According to GGA-PBEsol, tetragonal Hf5Se4 [I4/m] has a density of states N(E) averaged over approximately E_F ± 0.2 eV of 0.456 states/eV per atom, a Voigt–Reuss–Hill shear modulus of 52.40 GPa, a Young's modulus (Voigt–Reuss–Hill average) of 133.1 GPa, an elastic stiffness constant C11 of 140.9 GPa, an elastic stiffness constant C12 of 61.25 GPa and an elastic stiffness constant C13 of 75.67 GPa.

According to vdW-DF2, NbMoS4 [R3m] (at 1.5 GPa) has a density of states N(E) averaged over approximately E_F ± 0.2 eV of 0.473 states/eV per atom.